DFT results

Calculations on an O atom (neighbours Ga at 1.81 Å (which has 4 O), Zn at 1.91 Å (4 O), Zn at 1.96 Å (5 O); 5.08 Å from the defect) at interstitial H (charge 0; as H on metal; nearest metals Zn at 1.7 Å, Zn at 1.8 Å, Zn at 2.1 Å, Ga at 3.3 Å and Ga at 3.5 Å) in gallium zinc oxide (amorphous, 2 Ga per 1 Zn) with HSE06 on r2SCAN geometries (remark: a learned potential made the glass; this form is never the stable one in HSE06) yield a N_s↑ − N_s↓ in the atom's PAW sphere of 0.003 electrons and a l = 1 projected spin population in the atom's PAW augmentation sphere of 0.067 electrons.
Calculations on LiPt (P-6m2) ((0001) top surface, current in that plane and perpendicular to [11-20], single crystal with fully diffuse surfaces) with r2SCAN + a Boltzmann size-effect model (remark: not checked against measurements; its bulk resistivity comes from a calculation that missed its lab check) yield a square-wire resistivity at 295 K and 5 nm linewidth of 15.1 μΩ-cm, a square-wire resistivity at 295 K and 10 nm linewidth of 9.14 μΩ-cm and a square-wire resistivity at 295 K and 20 nm linewidth of 6.09 μΩ-cm.
Calculations on the surface reaction CH₂CHCCH* → CH₂CHCC* + H* on the Si-terminated PtSi(011) surface (axes b < a < c) with r2SCAN+rVV10//rev-vdW-DF2 (remark: the same calculation in rev-vdW-DF2 missed its lab check) yield a barrier height from the adsorbed reactant to the transition state of 2.10 eV and an energy of the activated complex relative to the reactant in the gas phase of -1.22 eV.
With HSE06 hybrid DFT, we obtain for vanadium (V, which isn't a vacancy) on Si's site in beta-Si3N4 (P63/m) (net spin 2 μB at charge -1 and 3 μB at charge -2) (remark: such energies were too low in their lab check) an optical ionization energy (vertical) for electron detrapping from charge -2 of 1.41 eV, an E_em^vert (h⁺ capture, initial q = -2) of 4.35 eV and a Franck-Condon photoionization energy for hole release from charge -1 of 5.76 eV.